Rh2Ir2Pt (P-3m1, #164) was studied in r2SCAN, where its nearest neighbours (Rh–Ir) equals 2.68 Å and its nearest neighbours (Pt–Pt) equals 2.72 Å. HfZr6Nb (Amm2) was studied in r2SCAN, where its unscreened plasma energy of free electrons equals 3.02 eV, its least unscreened plasma energy over polarisations equals 2.46 eV, its lowest plasmon equals 16.98 eV, its plasmonic quality −ε1/ε2 at 633 nm equals 0.27, its sunlight absorbed by an opaque piece equals 36 % and its daylight through a 10 nm film equals 20 %. TlAuBr2Cl2 (C2/c, #15) was studied in r2SCAN+rVV10, where its electron density of states mass equals 12 m_e, its effective density of conduction states at 300 K equals 1.1e+21 per cm³, its distance to the next conduction band equals 0.00 eV, its hole mass equals 3.2 m_e, its hole density of states mass equals 10 m_e and its effective density of valence states at 300 K equals 8.2e+20 per cm³. Fe2VSi (Fm-3m, #225) was studied in r2SCAN, where its mean Bader charge (Fe) equals -0.38 e, its mean Bader charge (V) equals 1.01 e and its mean Bader charge (Si) equals -0.26 e. Within r2SCAN+U, FeAu2ScO6 (C2/c, #15) is found to have an elastic constant (C44) of 23.4 GPa, an elastic constant (C55) of 63.3 GPa, an elastic constant (C66) of 74.8 GPa, an elastic constant (C15) of 76.1 GPa, an elastic constant (C25) of 9.3 GPa and an elastic constant (C35) of 16.3 GPa. Within HSE06, CaLuIO6 (P-31c) is found to have a calculated band gap of 4.58 eV. Within r2SCAN, Sc2TiNi2 (P4/mbm, #127) is found to have a field gradient Vzz (Sc) of -2.59 ×10²¹ V/m², a field gradient's asymmetry (Sc) of 0.80, a quadrupole coupling size (Sc) of 13.8 MHz, a highest NQR line (Sc) of 2.75 MHz, a field gradient Vzz (Ti) of 3.20 ×10²¹ V/m² and a field gradient's asymmetry (Ti) of 0.00. Mn6RuPt (P4/mmm, #123) was studied in r2SCAN, where its interband ε2 (0.5 eV) equals 27, its interband ε2 (0.75 eV) equals 26, its interband ε2 (1 eV) equals 26, its interband ε2 (1.25 eV) equals 36, its interband ε2 (1.5 eV) equals 38 and its interband ε2 (2 eV) equals 29.